Simulation summary

Within GW (G0W0@PBEsol), Cu4Cs4Te3Se (No. 8) (uniaxially strained by -4.5% along [100], zero transverse strain) is found to have a calculated direct band gap of 2.387 eV.
Within CAM-B3LYP, zinc(II) sulfide (No. 186) (uniaxially strained by +1% along [1-100], zero transverse strain) is found to have a calculated direct band gap of 5.926 eV. In experiments on unstrained ZnS (cubic, F-43m), the band gap is 3.68 eV (298 K).
Within DSH, HfSi2GeO8 (No. 35) is found to have a calculated direct band gap of 6.145 eV.
Within DFT (PBEsol), TlLi2PO4 (No. 121) is found to have a calculated direct band gap of 3.378 eV.
Within hybrid DFT (HSE06), ordered In1.5Al0.5Se3 (No. 146) (-0.75% (0001) biaxial strain) is found to have a calculated direct band gap of 0.694 eV.
Within HISS+SOC, ZnBeGe2N4 (No. 82) is found to have a calculated direct band gap of 4.710 eV.
Within DFT (r2SCAN), Cr2AgScO8 (No. 119) (at 5 GPa) is found to have a calculated direct band gap of 0.617 eV.
Within LDA+SOC, ordered Ge0.125Si0.875 (No. 121) is found to have a calculated direct band gap of 0.542 eV.
BeNaAgSiSe4 (I-4) (-0.8% uniaxial strain along [110]) was studied in hybrid DFT (HSE06), where its calculated direct band gap equals 2.698 eV.
Within hybrid DFT (HSE06), PtSr2O4 (No. 65) (cell parameters taken from Ca2PtO4) is found to have a calculated direct band gap of 2.847 eV.
Mg2CdZnO4 (R3m) was studied in DD-r2SCANH, where its calculated direct band gap equals 3.941 eV.
cesium hafnium bromide (No. 164) was studied in hybrid DFT (HSE06), where its calculated direct band gap equals 4.396 eV.